We ran r2SCAN meta-GGA on the metal atom (of those within 4 Å) whose 1s level changes most at an O vacancy (charge +2) in a-InGaZnO (In:Ga:Zn = 1:4:1) (remark: such values missed their lab check; a learned potential made the glass; some sites include a lasting rearrangement of the glass) and found that its mean absolute ⁷¹Ga quadrupolar coupling constant C_Q over 6 sites where that atom is Ga is 24.2 MHz, its lower end of the range of unsigned ⁷¹Ga quadrupole couplings C_Q at 6 such gallium sites is 8.9 MHz, its absolute ⁷¹Ga C_Q (highest of 6 sites where that metal is Ga) is 52.0 MHz and its 1σ scatter in the magnitude of C_Q(⁷¹Ga) over 6 sites occupied by Ga is 15.2 MHz.

When the nearest metal to an H on metal at an O vacancy holding one H (charge -1; with two electrons trapped on metals) in low-density a-InGaZnO4 (ρ = 4.75 g/cm³) is calculated with r2SCAN meta-GGA (remark: such values missed their lab check; a learned potential made the glass; most sites may ionize in a larger cell; some sites include a lasting rearrangement of the glass; most sites are probably less stable than at charge +1), the mean absolute ⁷¹Ga quadrupolar coupling constant C_Q over 16 sites where that atom is Ga is 16.9 MHz, the lower end of the range of unsigned ⁷¹Ga quadrupole couplings C_Q at 16 such gallium sites is 7.6 MHz, the absolute ⁷¹Ga C_Q (highest of 16 sites where that metal is Ga) is 30.3 MHz and the 1σ scatter in the magnitude of C_Q(⁷¹Ga) over 16 sites occupied by Ga is 7.3 MHz.

When the nearest metal to an H on metal at an O vacancy holding one H (charge +1) in a-InGaZnO (In:Ga:Zn = 4:2:3) is calculated with r2SCAN meta-GGA (remark: such values missed their lab check; a learned potential made the glass; some sites include a lasting rearrangement of the glass), the absolute ⁷¹Ga C_Q (highest of 7 sites where that metal is Ga) is 27.0 MHz and the 1σ scatter in the magnitude of C_Q(⁷¹Ga) over 7 sites occupied by Ga is 6.4 MHz.

When the nearest metal to an H on metal at an O vacancy holding two H (charge 0) in amorphous ternary oxide containing indium and gallium in a mole ratio of 3 to 1 is calculated with r2SCAN meta-GGA (remark: such values missed their lab check; a learned potential made the glass), the mean absolute ⁷¹Ga quadrupolar coupling constant C_Q over 6 sites where that atom is Ga is 21.6 MHz, the lower end of the range of unsigned ⁷¹Ga quadrupole couplings C_Q at 6 such gallium sites is 12.4 MHz, the absolute ⁷¹Ga C_Q (highest of 6 sites where that metal is Ga) is 34.0 MHz and the 1σ scatter in the magnitude of C_Q(⁷¹Ga) over 6 sites occupied by Ga is 10.0 MHz.

We ran HSE06 on r²SCAN geometries on the metal atom (of those within 4 Å) whose 1s level changes most at interstitial H (charge +1) in a-InGaZnO (In:Ga:Zn = 1:1:2) (remark: such values missed their lab check; a learned potential made the glass) and found that its mean absolute ⁷¹Ga quadrupolar coupling constant C_Q over 7 sites where that atom is Ga is 18.1 MHz, its lower end of the range of unsigned ⁷¹Ga quadrupole couplings C_Q at 7 such gallium sites is 7.2 MHz, its absolute ⁷¹Ga C_Q (highest of 7 sites where that metal is Ga) is 28.9 MHz and its 1σ scatter in the magnitude of C_Q(⁷¹Ga) over 7 sites occupied by Ga is 7.0 MHz.

We ran r2SCAN meta-GGA on a metal with a share of the trapped electrons at an O vacancy holding one H (charge -1; with two electrons trapped on metals) in a-InGaZnO (In:Ga:Zn = 1:3:6) (remark: such values missed their lab check; a learned potential made the glass; some sites may ionize in a larger cell; some sites aren't minima in HSE06; some sites include a lasting rearrangement of the glass; most sites are probably less stable than at charge +1) and found that its mean absolute ⁷¹Ga quadrupolar coupling constant C_Q over 7 sites where that atom is Ga is 21.9 MHz, its lower end of the range of unsigned ⁷¹Ga quadrupole couplings C_Q at 7 such gallium sites is 17.3 MHz, its absolute ⁷¹Ga C_Q (highest of 7 sites where that metal is Ga) is 30.1 MHz and its 1σ scatter in the magnitude of C_Q(⁷¹Ga) over 7 sites occupied by Ga is 4.1 MHz.

When a metal with a share of the trapped electrons at an O vacancy (charge 0) in a-InGaZnO (In:Ga:Zn = 3:1:1) is calculated with LAK on r²SCAN geometries (remark: such values missed their lab check; a learned potential made the glass; some sites may ionize in a larger cell), the mean absolute ⁷¹Ga quadrupolar coupling constant C_Q over 6 sites where that atom is Ga is 18.1 MHz, the lower end of the range of unsigned ⁷¹Ga quadrupole couplings C_Q at 6 such gallium sites is 12.7 MHz, the absolute ⁷¹Ga C_Q (highest of 6 sites where that metal is Ga) is 27.6 MHz and the 1σ scatter in the magnitude of C_Q(⁷¹Ga) over 6 sites occupied by Ga is 5.3 MHz.

When the nearest metal to an H on metal at an O vacancy holding one H (charge -1; with two electrons trapped on metals) in Ga2O3 in the amorphous phase is calculated with LAK on r²SCAN geometries (remark: such values missed their lab check; a learned potential made the glass; some sites include a lasting rearrangement of the glass; most sites are probably less stable than at charge +1), the mean absolute ⁷¹Ga quadrupolar coupling constant C_Q over 10 sites where that atom is Ga is 24.3 MHz, the lower end of the range of unsigned ⁷¹Ga quadrupole couplings C_Q at 10 such gallium sites is 15.1 MHz, the absolute ⁷¹Ga C_Q (highest of 10 sites where that metal is Ga) is 39.7 MHz, the 1σ scatter in the magnitude of C_Q(⁷¹Ga) over 10 sites occupied by Ga is 9.2 MHz, the size of the quadrupole coupling C_Q of ⁷¹Ga (mean over the 3 sites where it's bonded to 3 O and 1 H) is 19.8 MHz and the size of the quadrupole coupling C_Q of ⁷¹Ga (mean over the 7 sites where it's bonded to 4 O and 1 H) is 26.2 MHz.

When a metal with a share of the trapped electrons at an O vacancy (charge 0) in amorphous In-Ga-Zn oxide (In:Ga:Zn = 2:1:1) is calculated with LAK on r²SCAN geometries (remark: such values missed their lab check; a learned potential made the glass; some sites may ionize in a larger cell), the absolute ⁷¹Ga C_Q (highest of 16 sites where that metal is Ga) is 33.2 MHz and the 1σ scatter in the magnitude of C_Q(⁷¹Ga) over 16 sites occupied by Ga is 5.8 MHz.

We ran HSE06 on r²SCAN geometries on a metal with a share of the trapped electrons at an O vacancy holding one H (charge -1; with two electrons trapped on metals) in amorphous In-Ga-Zn oxide (In:Ga:Zn = 4:1:1) (remark: such values missed their lab check; a learned potential made the glass; some sites may ionize in a larger cell; some sites aren't minima in HSE06; some sites include a lasting rearrangement of the glass; most sites are probably less stable than at charge +1) and found that its mean absolute ⁷¹Ga quadrupolar coupling constant C_Q over 4 sites where that atom is Ga is 16.9 MHz, its lower end of the range of unsigned ⁷¹Ga quadrupole couplings C_Q at 4 such gallium sites is 9.0 MHz, its absolute ⁷¹Ga C_Q (highest of 4 sites where that metal is Ga) is 28.2 MHz and its 1σ scatter in the magnitude of C_Q(⁷¹Ga) over 4 sites occupied by Ga is 9.1 MHz.

We ran HSE06 on r²SCAN geometries on a metal with a share of the trapped electrons at an O vacancy (charge 0) in amorphous Ga-Zn oxide (Ga:Zn = 5:1) (remark: such values missed their lab check; a learned potential made the glass) and found that its mean absolute ⁷¹Ga quadrupolar coupling constant C_Q over 14 sites where that atom is Ga is 23.8 MHz, its lower end of the range of unsigned ⁷¹Ga quadrupole couplings C_Q at 14 such gallium sites is 12.1 MHz, its absolute ⁷¹Ga C_Q (highest of 14 sites where that metal is Ga) is 33.9 MHz, its 1σ scatter in the magnitude of C_Q(⁷¹Ga) over 14 sites occupied by Ga is 6.7 MHz, its size of the quadrupole coupling C_Q of ⁷¹Ga (mean over the 11 sites where it's bonded to 3 O) is 24.1 MHz and its size of the quadrupole coupling C_Q of ⁷¹Ga (mean over the 3 sites where it's bonded to 4 O) is 22.8 MHz.

When a metal with a share of the trapped electrons at an O vacancy (charge 0) in a-InGaZnO (In:Ga:Zn = 1:2:1) is calculated with HSE06 on r²SCAN geometries (remark: such values missed their lab check; a learned potential made the glass; some sites include a lasting rearrangement of the glass), the mean absolute ⁷¹Ga quadrupolar coupling constant C_Q over 19 sites where that atom is Ga is 18.8 MHz, the lower end of the range of unsigned ⁷¹Ga quadrupole couplings C_Q at 19 such gallium sites is 6.4 MHz, the absolute ⁷¹Ga C_Q (highest of 19 sites where that metal is Ga) is 28.5 MHz and the 1σ scatter in the magnitude of C_Q(⁷¹Ga) over 19 sites occupied by Ga is 6.4 MHz.

When the nearest metal to an H on metal at an O vacancy holding one H (charge -1; with two electrons trapped on metals) in amorphous ternary oxide containing indium and gallium in a mole ratio of 1 to 1 is calculated with r2SCAN meta-GGA (remark: such values missed their lab check; a learned potential made the glass; some sites may ionize in a larger cell; most sites are probably less stable than at charge +1), the mean absolute ⁷¹Ga quadrupolar coupling constant C_Q over 7 sites where that atom is Ga is 14.9 MHz, the lower end of the range of unsigned ⁷¹Ga quadrupole couplings C_Q at 7 such gallium sites is 8.5 MHz, the absolute ⁷¹Ga C_Q (highest of 7 sites where that metal is Ga) is 23.8 MHz and the 1σ scatter in the magnitude of C_Q(⁷¹Ga) over 7 sites occupied by Ga is 5.6 MHz.

We ran r2SCAN meta-GGA on a metal with a share of the trapped electrons at interstitial H (charge -1; with two electrons trapped on metals) in a-InGaZnO (In:Ga:Zn = 2:3:1) (remark: such values missed their lab check; a learned potential made the glass; some sites may ionize in a larger cell; some sites include a lasting rearrangement of the glass; most sites are probably less stable than at charge +1) and found that its mean absolute ⁷¹Ga quadrupolar coupling constant C_Q over 7 sites where that atom is Ga is 22.3 MHz, its lower end of the range of unsigned ⁷¹Ga quadrupole couplings C_Q at 7 such gallium sites is 13.7 MHz, its absolute ⁷¹Ga C_Q (highest of 7 sites where that metal is Ga) is 38.4 MHz and its 1σ scatter in the magnitude of C_Q(⁷¹Ga) over 7 sites occupied by Ga is 8.8 MHz.

We ran r2SCAN meta-GGA on the nearest metal to an H on metal at interstitial H (charge -1) in a-InGaZnO (In:Ga:Zn = 1:1:4) (remark: such values missed their lab check; a learned potential made the glass; some sites include a lasting rearrangement of the glass; most sites probably have a lower form) and found that its absolute ⁷¹Ga C_Q (highest of 4 sites where that metal is Ga) is 29.0 MHz and its 1σ scatter in the magnitude of C_Q(⁷¹Ga) over 4 sites occupied by Ga is 3.8 MHz.